{"compound": "baddeleyite-type hafnia", "system": "Al-Li pair (Al_{Hf}–Liᵢ), charge +1, spin 1/2, about C1 symmetry, nucleus: Hf with 7 O at 2.05 to 2.23 Å, 2.2 Å from the atom with the most spin", "method": "PBEsol on HSE06 geometries", "remark": "the isotropic part lacks core polarization", "A_iso(¹⁷⁷Hf) [MHz]": -15.3, "dipolar ¹⁷⁷Hf hyperfine coupling constant T (A∥ = a_iso + 2T) [MHz]": 0.89}